{"compound": "wurtzite AlN", "space_group": "P6₃mc", "system": "arsenic dopant on a nitrogen site, total spin moment of 1 μB in the +3 charge state and 2 μB in the +2 charge state", "method": "HSE06 hybrid DFT", "remark": "the spin is unsure", "(2+/3+) triple donor level above the valence band [eV]": 0.38, "(2+/3+) triple donor level below the conduction band [eV]": 5.21}
{"compound": "amorphous oxide of Ga and Zn in the atomic ratio 5:1", "system": "Ga atom (bonded to 5 O at 1.89 to 2.09 Å), pristine structure from quench run 8", "method": "r2SCAN with semicore states", "remark": "such values missed their lab check; a learned potential made the glass", "⁷¹Ga quadrupolar coupling constant C_Q [MHz]": -7.7}
{"compound": "single-layer CuInP₂Se₆ with the CuInP₂S₆ structure", "system": "biaxially strained by +2%, homogeneous polarization reversal with the lattice clamped", "method": "r2SCAN meta-GGA", "remark": "not checked against measurements", "ΔEsw [meV per 10-atom cell]": 175.51}
{"compound": "substitutional Ru_Ni at the coincidence boundary between NiAl (110) and bcc Ta (110)", "system": "1 solute per 0.70 nm², 2:3 surface unit cell match, twist angle 0°, Ta strain 0.1% and 0.1%", "method": "DFT (PBEsol)", "remark": "the same calculation in r2SCAN missed its lab check; an idealized interface, with no sites tried inside the Ta; the conductor would break within itself first", "Rice-Wang change in work of separation per solute atom, solute on the NiAl fracture surface (negative if embrittling) [eV]": 0.24}